Compound	Symmetry	Method	G [GPa]	Young's modulus (Y) [GPa]	Lateral contraction ratio ν	Theoretical density [g/cc]	B [GPa]	Universal anisotropy
CoSe5	P2/m	r2SCAN meta-GGA	31.2	76.9	0.23	5.94	43.0	0.83
rhombohedral Nb₃S₈V	R3̄m	r2SCAN+rVV10	23.6	59.5	0.26	4.10	35.6	8.5
Mg3RhPd2Ga3	P-62m	r2SCAN meta-GGA	37.8	101	0.33	6.88	96.0	0.89
tetragonal AuRh₂Ti	P4/mmm	r2SCAN meta-GGA	111	287	0.29	12.7	223	0.45